Task: estimate the r2SCAN result for SnTi4PN2 [P-6m2].
Answer: modulus of rigidity (G) 100 GPa, modulus of elasticity 252 GPa, Poisson's ratio 0.26, theoretical density 5.78 g/cm3, B 174 GPa and universal anisotropy factor AU 0.16

Task: estimate the r2SCAN result for Pd3SrGe2 [Imma].
Answer: interband part of Im ε(ω) at a photon energy of 3 eV 8.6 and interband part of Im ε(ω) at a photon energy of 5 eV 7.2